MgZn2S2Te [Imm2] by PBEsol (remark: doubtful) => static relative permittivity 9